compound & space group & case & method & remark & change in the work of rigid separation from the pure host value, per copper atom [eV] & maximum traction under rigid separation (estimated at the r2SCAN peak-traction opening) [GPa] & relative change in peak traction compared with the pure crystal, estimated at the r2SCAN peak opening [%] \\
\hline
MoSi$_2$ & I4/mmm, no. 139 & brittle cleavage along a (001) sheet of Cu solutes occupying Mo lattice sites, C11b structure, 2.44 Cu per nm² or 1 per 4 primitive cells of the plane, charge-neutral cell, cleaved between atomic planes 1.33 Å apart, Si-terminated on both sides & PBEsol on rescaled r2SCAN geometries & not checked against measurements & -2.01 & 31.2 & -13.0 \\